Calculated properties

When the initial uptake of RuO4 after the inhibitor pyrrole (100 Pa; a full layer wherever it stays) on bare Cu(111) against SiOCH (modelled by methylated amorphous SiO2 with 2.8 Si-CH3 and 1.4 OH per nm²) (gas-phase precursor at a pressure of 10 Pa) is calculated with transition-state theory on optB88-vdW//r²SCAN+rVV10 (no better than guessing on published processes) (remark: r2SCAN+rVV10 missed its lab check on sticking probabilities; first steps on ideal surfaces, not a film's selectivity; one patch of a glass that a learned potential made; the slab may have a lower form; this approach missed its lab check on selectivity; uptake on Cu(111) is rough; uptake on SiOCH may be too low), the log10 of the uptake rate ratio of Cu(111) to SiOCH at 150 °C is 12.0, the log10 of the uptake rate ratio of Cu(111) to SiOCH at 250 °C is 10.5 and the log10 of the uptake rate ratio of Cu(111) to SiOCH at 350 °C is 9.5.